1. CuPt-ordered InAs0.5Sb0.5 (11-20) surface, 8.9 Å thick film: r²SCAN ionization potential 4.9 eV
2. SnC (11-20) surface in P3m1, 3.6 Å thick film: LDA ionization potential 4.4 eV
3. wurtzite CdTe (10-10) surface in P63mc, 12.1 Å thick film: HSE06@PBE ionization potential 5.7 eV; vs observed: CdTe (F-43m): ionisation energy 5.9 eV (photoemission threshold)
4. ordered InAs0.2Sb0.8 (1 0 0) surface in I-4m2, 4.7 Å thick film: PBE ionization potential 4.8 eV
5. α-SnO in P4/nmm, two-dimensional (2D) nanosheet, 4L: LDA ionization potential 4.2 eV; vs observed: SnO (P4/nmm): ionisation energy 4.65 eV (film, p-type, measured in air, photoelectron spectroscopy in air)
6. Al2TeSe, As substituting for Se in a sheet, 1 in 9: PBEsol (remark: doubtful) ionization potential 5.2 eV
7. ordered Mg0.6Zn0.4O (1 0 0) surface in C2/m, 17.5 Å thick film: PBE+D3 ionization potential 4.3 eV
8. CuPt-ordered In0.5Ga0.5Sb (11-20) surface, 9.1 Å thick film: PBEsol ionization potential 4.6 eV